Calculated properties

Task: estimate the PBE+U result for BaVO2S (Pmm2) (no spin) (remark: doubtful: it includes the strain energy of another functional's geometry).
Answer: relative energy vs. FM start 453.0 meV per V atom

Q: What does DFT-PBE give for trigonal LuLaO₃ (#156)?
A: The mh* (harmonic average over directions) is 5.069 m₀.

Q: What does SevenNet-l3i5 (machine-learned potential) give for monoclinic Zn₂HgO₃ (#8)?
A: The average volume per atom is 14 Å³ per atom.

Q: What does DFT-PBE give for a two-dimensional structure of InAuSe₂ (remark: without LO-TO splitting)?
A: The maximum zone-center phonon frequency (no LO-TO splitting) is 208 cm^-1.